Computed values

r2SCAN meta-GGA run on Mn2FeCo2 (R-3m, rhombohedral) finished: twist of the spin spiral = 210 ° per nm, period of the spin spiral = 17 Å, angle from collinear of the spiral's nearest spins that turn = 29 °